{"formula": "Ruddlesden-Popper phase Ba3Zr2O7", "case": "(001) film at 0% biaxial strain, space group Cmcm, the ideal Ruddlesden-Popper cell's axes a ≤ b", "xc": "DFT-PBEsol", "remark": "the same calculation in r2SCAN+rVV10 missed its lab check; functionals give different space groups; r2SCAN+rVV10 missed a lab check of how strain shifts anatase's soft mode", "ratio of the soft-mode dielectric strength to the ionic permittivity along a": 0.39, "soft-mode share of the b-axis lattice permittivity": 0.39}